{"formula": "InGa3N4", "sg": "P-43m", "xc": "hybrid DFT (HSE06)", "maximum phonon frequency ω_max at Γ (HSE06, no NAC) [1/cm]": 684, "HSE06 integrated intensity of the strongest infrared band [km/mol per formula unit]": 7434, "total IR intensity per unit volume (HSE06) [km/mol per Å³]": 76.03, "HSE06 IR intensity ratio I_max/ΣI [%]": 99, "strongest IR-active phonon frequency from the HSE06 hybrid functional [1/cm]": 520}
{"formula": "NiTeO4", "sg": "P2_1/c", "xc": "hybrid DFT (HSE06)", "maximum phonon frequency ω_max at Γ (HSE06, no NAC) [1/cm]": 797, "HSE06 integrated intensity of the strongest infrared band [km/mol per formula unit]": 616, "total IR intensity per unit volume (HSE06) [km/mol per Å³]": 62.85, "HSE06 IR intensity ratio I_max/ΣI [%]": 15}
{"formula": "Gd3CuO6", "sg": "P-1", "xc": "hybrid DFT (HSE06)", "maximum phonon frequency ω_max at Γ (HSE06, no NAC) [1/cm]": 642, "HSE06 integrated intensity of the strongest infrared band [km/mol per formula unit]": 1520, "total IR intensity per unit volume (HSE06) [km/mol per Å³]": 55.48, "HSE06 IR intensity ratio I_max/ΣI [%]": 20, "strongest IR-active phonon frequency from the HSE06 hybrid functional [1/cm]": 318}
{"formula": "Ag2PtF6", "sg": "P-31m", "xc": "hybrid DFT (HSE06)", "maximum phonon frequency ω_max at Γ (HSE06, no NAC) [1/cm]": 591, "HSE06 integrated intensity of the strongest infrared band [km/mol per formula unit]": 1009, "total IR intensity per unit volume (HSE06) [km/mol per Å³]": 13.32, "HSE06 IR intensity ratio I_max/ΣI [%]": 55, "strongest IR-active phonon frequency from the HSE06 hybrid functional [1/cm]": 537}
{"formula": "FePtO4", "sg": "Cmmm", "xc": "hybrid DFT (HSE06)", "maximum phonon frequency ω_max at Γ (HSE06, no NAC) [1/cm]": 725}
{"formula": "bismuth nickel oxide", "sg": "P-1", "xc": "hybrid DFT (HSE06)", "maximum phonon frequency ω_max at Γ (HSE06, no NAC) [1/cm]": 589, "HSE06-calculated scattering efficiency S of the strongest Raman band above 50 cm⁻¹ [10⁻⁹ per cm and steradian]": 2483.3, "HSE06 Raman efficiency summed over all non-longitudinal modes above 50 cm⁻¹ [10⁻⁹ per cm and steradian]": 11748.7, "fraction of the total integrated Raman intensity in the strongest peak (HSE06) [%]": 21, "ω of the strongest Raman mode in HSE06 [1/cm]": 586}
{"formula": "Mg3WO6", "sg": "R-3", "xc": "hybrid DFT (HSE06)", "maximum phonon frequency ω_max at Γ (HSE06, no NAC) [1/cm]": 878, "HSE06 integrated intensity of the strongest infrared band [km/mol per formula unit]": 2192, "total IR intensity per unit volume (HSE06) [km/mol per Å³]": 88.99, "HSE06 IR intensity ratio I_max/ΣI [%]": 23}
{"formula": "Mg3Cr2Si3O12", "sg": "Ia-3d", "xc": "hybrid DFT (HSE06)", "maximum phonon frequency ω_max at Γ (HSE06, no NAC) [1/cm]": 1055, "HSE06 integrated intensity of the strongest infrared band [km/mol per formula unit]": 4376, "total IR intensity per unit volume (HSE06) [km/mol per Å³]": 81.60, "HSE06 IR intensity ratio I_max/ΣI [%]": 27, "strongest IR-active phonon frequency from the HSE06 hybrid functional [1/cm]": 847}
{"formula": "dialuminum triselenide", "sg": "Cc", "xc": "hybrid DFT (HSE06)", "maximum phonon frequency ω_max at Γ (HSE06, no NAC) [1/cm]": 427, "HSE06 Raman efficiency of the most intense line between 150 and 450 cm⁻¹ [10⁻⁹ per cm and steradian]": 896.7, "HSE06 differential Raman cross section per unit volume summed over all non-LO lines between 150 and 450 cm⁻¹ [10⁻⁹ per cm and steradian]": 1044.5, "HSE06 peak area of the strongest Raman mode in the 150–450 cm⁻¹ region, normalized to the area of the entire spectrum [%]": 48, "Raman shift of the strongest line from 150 to 450 cm⁻¹ calculated with HSE06 [1/cm]": 153}
{"formula": "Ag2Cu2O3", "sg": "I41/amd", "xc": "hybrid DFT (HSE06)", "maximum phonon frequency ω_max at Γ (HSE06, no NAC) [1/cm]": 635, "HSE06 integrated intensity of the strongest infrared band [km/mol per formula unit]": 773, "total IR intensity per unit volume (HSE06) [km/mol per Å³]": 26.06, "HSE06 IR intensity ratio I_max/ΣI [%]": 32}
{"formula": "Ca3Ga2P4", "sg": "C2/c", "xc": "hybrid DFT (HSE06)", "maximum phonon frequency ω_max at Γ (HSE06, no NAC) [1/cm]": 380, "HSE06 Raman efficiency of the most intense line between 150 and 450 cm⁻¹ [10⁻⁹ per cm and steradian]": 1072.3, "HSE06 differential Raman cross section per unit volume summed over all non-LO lines between 150 and 450 cm⁻¹ [10⁻⁹ per cm and steradian]": 2587.4, "HSE06 peak area of the strongest Raman mode in the 150–450 cm⁻¹ region, normalized to the area of the entire spectrum [%]": 35, "Raman shift of the strongest line from 150 to 450 cm⁻¹ calculated with HSE06 [1/cm]": 316}
{"formula": "K2Sb4S7", "sg": "C2/c", "xc": "hybrid DFT (HSE06)", "maximum phonon frequency ω_max at Γ (HSE06, no NAC) [1/cm]": 353, "HSE06 Raman efficiency of the most intense line between 150 and 450 cm⁻¹ [10⁻⁹ per cm and steradian]": 1427.2, "HSE06 differential Raman cross section per unit volume summed over all non-LO lines between 150 and 450 cm⁻¹ [10⁻⁹ per cm and steradian]": 3832.7, "HSE06 peak area of the strongest Raman mode in the 150–450 cm⁻¹ region, normalized to the area of the entire spectrum [%]": 17, "Raman shift of the strongest line from 150 to 450 cm⁻¹ calculated with HSE06 [1/cm]": 340}